Computed values

At the r²SCAN+U and HSE06 level, VSbO4 [I41md] (remark: signs depend on the cell's orientation) shows a piezoelectric matrix element e$_{15}$ (stress-charge form) of -0.16 C/m2, a piezoelectric matrix element e$_{31}$ (stress-charge form) of 0.06 C/m2 and a piezoelectric matrix element e$_{33}$ (stress-charge form) of 0.17 C/m2.
At the r²SCAN+rVV10 level, AsTe [P-3m1] shows a Fermi-level DOS including spin-orbit effects of 0.03 per eV per atom.